Computed values

r2SCAN meta-GGA run on amorphous Ga₂O₃, Ga atom (bonded to 5 O; to 4 O without the defect; 2.56 Å from the defect) at interstitial H (charge -1; as a hydroxyl; nearest metals Ga at 2.5 Å, Ga at 2.6 Å, Ga at 3.1 Å, Ga at 3.1 Å and Ga at 3.2 Å) (remark: not checked against measurements; a learned potential made the glass; metals trap two of the electrons; includes a lasting rearrangement of the glass; without the cell's charged background, about 0.2 eV higher per unit of positive charge; with the core hole its sign may differ) finished: initial-state Ga 1s core-level binding energy shift relative to the Ga average in the defect-free film = -0.01 eV, initial-state Ga 1s core-level binding energy shift relative to the same atom in the defect-free structure = -0.42 eV
r2SCAN meta-GGA run on amorphous InGaZnO_x (In/Ga/Zn molar ratio 1/2/1), Ga atom (bonded to 4 O; 3.15 Å from the defect) at interstitial H (charge +1; as a hydroxyl; nearest metals Ga at 2.3 Å, Ga at 2.6 Å, In at 2.7 Å, Ga at 2.8 Å and In at 3.0 Å) (remark: not checked against measurements; a learned potential made the glass; without the cell's charged background, about 0.2 eV higher per unit of positive charge; with the core hole its sign may differ) finished: initial-state Ga 1s core-level binding energy shift relative to the Ga average in the defect-free film = -0.11 eV, initial-state Ga 1s core-level binding energy shift relative to the same atom in the defect-free structure = 0.19 eV
r2SCAN meta-GGA run on amorphous ternary oxide containing gallium and zinc in a mole ratio of 1 to 1, Ga atom (bonded to 4 O; 3.47 Å from the defect) at interstitial H (charge -1; as H on metal; nearest metals Ga at 1.5 Å, Zn at 2.1 Å, Ga at 2.7 Å, Zn at 2.9 Å and Ga at 3.1 Å) (remark: not checked against measurements; a learned potential made the glass; usually not the lowest form at this charge; includes a lasting rearrangement of the glass; without the cell's charged background, about 0.2 eV higher per unit of positive charge; with the core hole its sign may differ) finished: initial-state Ga 1s core-level binding energy shift relative to the Ga average in the defect-free film = -0.45 eV, initial-state Ga 1s core-level binding energy shift relative to the same atom in the defect-free structure = -0.11 eV
r2SCAN meta-GGA run on amorphous InGaZnO_x (In/Ga/Zn molar ratio 2/1/3), Ga atom (bonded to 4 O; 1.38 Å from the defect) at an O vacancy (charge +2; the missing O was bonded to 2 Ga and 1 Zn; nearest metals Ga at 1.4 Å, Zn at 2.2 Å, Ga at 2.5 Å, Zn at 2.7 Å and Zn at 2.8 Å) (remark: not checked against measurements; a learned potential made the glass; includes a lasting rearrangement of the glass; without the cell's charged background, about 0.2 eV higher per unit of positive charge; with the core hole its sign may differ) finished: initial-state Ga 1s core-level binding energy shift relative to the Ga average in the defect-free film = -0.03 eV, initial-state Ga 1s core-level binding energy shift relative to the same atom in the defect-free structure = 0.28 eV
r2SCAN meta-GGA run on amorphous In-Ga-Zn oxide (In:Ga:Zn = 1:3:6), Ga atom (bonded to 4 O; 3.46 Å from the defect) at an O vacancy (charge +2; the missing O was bonded to 1 Ga and 3 Zn; nearest metals Ga at 2.0 Å, Zn at 2.1 Å, Zn at 2.7 Å, Zn at 2.8 Å and Ga at 3.4 Å) (remark: not checked against measurements; a learned potential made the glass; without the cell's charged background, about 0.2 eV higher per unit of positive charge; with the core hole its sign may differ) finished: initial-state Ga 1s core-level binding energy shift relative to the Ga average in the defect-free film = -0.01 eV, initial-state Ga 1s core-level binding energy shift relative to the same atom in the defect-free structure = -0.03 eV
r2SCAN meta-GGA run on amorphous InGaZnO_x (In/Ga/Zn molar ratio 2/1/2), Ga atom (bonded to 4 O; 3.88 Å from the defect) at interstitial H (charge +1; as a hydroxyl; nearest metals Zn at 2.5 Å, In at 2.7 Å, Zn at 2.7 Å, In at 2.8 Å and In at 3.5 Å) (remark: not checked against measurements; a learned potential made the glass; includes a lasting rearrangement of the glass; without the cell's charged background, about 0.2 eV higher per unit of positive charge; with the core hole its sign may differ) finished: initial-state Ga 1s core-level binding energy shift relative to the Ga average in the defect-free film = -0.15 eV, initial-state Ga 1s core-level binding energy shift relative to the same atom in the defect-free structure = -0.06 eV
r2SCAN meta-GGA run on amorphous In-Ga oxide (In:Ga = 3:1), Ga atom (neighbours O at 1.78, 1.83, 1.84 and 1.93 Å; nearest metal In at 3.02 Å), defect-free, quenched sample 6 (remark: not checked against measurements; a learned potential made the glass) finished: initial-state Ga 1s core-level binding energy shift relative to the Ga average in the defect-free film = -0.04 eV
r2SCAN meta-GGA run on amorphous ternary oxide containing indium and gallium in a mole ratio of 2 to 1, Ga atom (bonded to 5 O; 2.72 Å from the defect) at interstitial H (charge +1; as a hydroxyl; nearest metals In at 2.4 Å, In at 2.4 Å, In at 2.7 Å, Ga at 2.7 Å and Ga at 2.9 Å) (remark: not checked against measurements; a learned potential made the glass; without the cell's charged background, about 0.2 eV higher per unit of positive charge; with the core hole its sign may differ) finished: initial-state Ga 1s core-level binding energy shift relative to the Ga average in the defect-free film = -0.13 eV, initial-state Ga 1s core-level binding energy shift relative to the same atom in the defect-free structure = 0.00 eV
r2SCAN meta-GGA run on amorphous ternary oxide containing gallium and zinc in a mole ratio of 1 to 2, Ga atom (bonded to 4 O; 2.66 Å from the defect) at interstitial H (charge -1; as a hydroxyl; nearest metals Ga at 2.3 Å, Zn at 2.4 Å, Ga at 2.6 Å, Ga at 2.7 Å and Zn at 2.8 Å) (remark: not checked against measurements; a learned potential made the glass; it may ionize in a larger cell; metals trap two of the electrons, and in HSE06 such forms are almost never as stable as charge +1; without the cell's charged background, about 0.2 eV higher per unit of positive charge; with the core hole its sign may differ) finished: initial-state Ga 1s core-level binding energy shift relative to the Ga average in the defect-free film = 0.23 eV, initial-state Ga 1s core-level binding energy shift relative to the same atom in the defect-free structure = 0.19 eV
r2SCAN meta-GGA run on amorphous ternary oxide containing indium and gallium in a mole ratio of 1 to 5, Ga atom (bonded to 5 O; 2.45 Å from the defect) at interstitial H (charge +1; as a hydroxyl; nearest metals Ga at 2.3 Å, Ga at 2.5 Å, In at 2.8 Å, Ga at 2.8 Å and In at 3.3 Å) (remark: not checked against measurements; a learned potential made the glass; includes a lasting rearrangement of the glass; without the cell's charged background, about 0.2 eV higher per unit of positive charge; with the core hole its sign may differ) finished: initial-state Ga 1s core-level binding energy shift relative to the Ga average in the defect-free film = 0.11 eV, initial-state Ga 1s core-level binding energy shift relative to the same atom in the defect-free structure = -0.08 eV
r2SCAN meta-GGA run on amorphous InGaZnO_x (In/Ga/Zn molar ratio 3/1/1), Ga atom (bonded to 4 O; 3.86 Å from the defect) at an O vacancy (charge +2; the missing O was bonded to 2 In and 1 Ga; nearest metals Ga at 2.1 Å, In at 2.2 Å, In at 2.3 Å, In at 3.2 Å and Zn at 3.3 Å) (remark: not checked against measurements; a learned potential made the glass; includes a lasting rearrangement of the glass; without the cell's charged background, about 0.2 eV higher per unit of positive charge; with the core hole its sign may differ) finished: initial-state Ga 1s core-level binding energy shift relative to the Ga average in the defect-free film = 0.09 eV, initial-state Ga 1s core-level binding energy shift relative to the same atom in the defect-free structure = 0.12 eV
r2SCAN meta-GGA run on a-InGaZnO₄ obtained at a quenching rate of 3 K ps⁻¹, Ga atom (bonded to 4 O; 3.43 Å from the defect) at an O vacancy holding one H (charge -1; as H on metal; the missing O was bonded to 2 In and 2 Zn; nearest metals In at 1.7 Å, Zn at 1.9 Å, In at 2.1 Å, Zn at 2.4 Å and Ga at 3.4 Å) (remark: not checked against measurements; a learned potential made the glass; it may ionize in a larger cell; metals trap two of the electrons, and in HSE06 such forms are almost never as stable as charge +1; without the cell's charged background, about 0.2 eV higher per unit of positive charge; with the core hole its sign may differ) finished: initial-state Ga 1s core-level binding energy shift relative to the Ga average in the defect-free film = 0.14 eV, initial-state Ga 1s core-level binding energy shift relative to the same atom in the defect-free structure = 0.23 eV
r2SCAN meta-GGA run on amorphous InGaZnO_x (In/Ga/Zn molar ratio 1/1/2), Ga atom (bonded to 4 O; 2.71 Å from the defect) at an O vacancy holding two H (charge +2; as one H on metal and a hydroxyl; the missing O was bonded to 2 In and 2 Zn; nearest metals Zn at 1.9 Å, In at 2.2 Å, In at 2.5 Å, Zn at 2.6 Å and Ga at 3.3 Å) (remark: not checked against measurements; a learned potential made the glass; without the cell's charged background, about 0.2 eV higher per unit of positive charge; with the core hole its sign may differ) finished: initial-state Ga 1s core-level binding energy shift relative to the Ga average in the defect-free film = -0.09 eV, initial-state Ga 1s core-level binding energy shift relative to the same atom in the defect-free structure = 0.10 eV
r2SCAN meta-GGA run on amorphous ternary oxide containing gallium and zinc in a mole ratio of 5 to 1, Ga atom (bonded to 4 O; to 5 O without the defect; 3.90 Å from the defect) at interstitial H (charge -1; as a hydroxyl; nearest metals Zn at 2.2 Å, Ga at 2.6 Å, Ga at 2.7 Å, Ga at 2.8 Å and Ga at 2.9 Å) (remark: not checked against measurements; a learned potential made the glass; metals trap two of the electrons; includes a lasting rearrangement of the glass; without the cell's charged background, about 0.2 eV higher per unit of positive charge; with the core hole its sign may differ) finished: initial-state Ga 1s core-level binding energy shift relative to the Ga average in the defect-free film = -0.44 eV, initial-state Ga 1s core-level binding energy shift relative to the same atom in the defect-free structure = -0.39 eV
r2SCAN meta-GGA run on amorphous In-Ga oxide (In:Ga = 1:1), Ga atom (bonded to 4 O; 3.45 Å from the defect) at interstitial H (charge -1; as a hydroxyl; nearest metals Ga at 2.3 Å, Ga at 2.6 Å, In at 2.6 Å, In at 2.9 Å and Ga at 3.1 Å) (remark: not checked against measurements; a learned potential made the glass; metals trap two of the electrons, and in HSE06 such forms are almost never as stable as charge +1; includes a lasting rearrangement of the glass; without the cell's charged background, about 0.2 eV higher per unit of positive charge; with the core hole its sign may differ) finished: initial-state Ga 1s core-level binding energy shift relative to the Ga average in the defect-free film = 0.35 eV, initial-state Ga 1s core-level binding energy shift relative to the same atom in the defect-free structure = 0.11 eV
r2SCAN meta-GGA run on amorphous InGaZnO_x (In/Ga/Zn molar ratio 5/1/3), Ga atom (bonded to 4 O; 2.38 Å from the defect) at interstitial H (charge +1; as a hydroxyl; nearest metals Zn at 2.4 Å, Ga at 2.4 Å, In at 2.4 Å, In at 2.5 Å and Zn at 2.6 Å) (remark: not checked against measurements; a learned potential made the glass; without the cell's charged background, about 0.2 eV higher per unit of positive charge; with the core hole its sign may differ) finished: initial-state Ga 1s core-level binding energy shift relative to the Ga average in the defect-free film = -0.21 eV, initial-state Ga 1s core-level binding energy shift relative to the same atom in the defect-free structure = 0.21 eV